First-principles data

| Formula | Space group | Functional | Minimum optical phonon frequency ω_min at the Γ point (imaginary modes negative) [cm^-1] |
|---|---|---|---|
| tetragonal Ag3AsSe4 | I-42m | PET-OMat-S (machine-learned potential) | 27.45 |